bare, unpassivated (0001) surface of the α polymorph of Al$_{2}$O$_{3}$, surface Al atom (bonded to 3 O, and to N of the adsorbate; 0.5 Å above the adsorbate-free surface's top heavy atom) beside the adsorbed product of the step SiMe3(NMe2) → SiMe3* + NMe2*, coverage 0.73 per nm² by r2SCAN ΔSCF on r2SCAN+rVV10 geometries (remark: its lab check passed, but had no case like this; its calibration, in a metal, may not carry over; the product may have lower forms) → BE(Al 2p3/2) relative to E$_{vac}$ of the surface prior to adsorption (single-line experimental calibration) 77.10 eV